Calculated properties

(0001) face of low quartz (α-SiO2), terminated by geminal silanols at 9.7 per nm², C atom (in CF2; bonded to 2 F, and to O and Si of the surface) of reacted CF2 (turned into CHF2O (with OH from the slab, on Si)), adsorbed at an areal density of 0.70/nm²
functional: PBEsol ΔSCF on r2SCAN+rVV10 geometries
remark: not checked against measurements; other products may be lower
core-level C 1s binding-energy shift (relative to C bonded to 2 F in gaseous CF2): -2.25 eV

aqueous [Ge(C6H4O7)(OH)2(H2O)]²⁻, octahedral, singlet, ligand bound by 1 alcohol O and 2 carboxyl O; ligand, in any protonation state: citrate
functional: ωB97M-V/SMD//B3LYP-D4 with no outer waters
Wiberg bond order from Ge to the ligand's alcohol O: 0.59
lowest Wiberg bond order from Ge to the ligand's carboxyl O: 0.44
highest Wiberg bond order from Ge to the ligand's carboxyl O: 0.45
lowest Wiberg bond order from Ge to hydroxide: 0.67
highest Wiberg bond order from Ge to hydroxide: 0.69
Wiberg bond order from Ge to water: 0.31